First-principles data

Ti3Pd3SiGe2 (P-62m); LAK (remark: doubtful: it includes the strain energy of another functional's geometry); mixing enthalpy with respect to P-62m TiPdGe and P-62m TiPdSi -5.972 meV per atom
hexagonal Ge1 Pd3 Si2 Ti3 (P-6, hexagonal); LAK (remark: doubtful: it includes the strain energy of another functional's geometry); mixing enthalpy with respect to P-62m TiPdGe and P-62m TiPdSi -3.614 meV per atom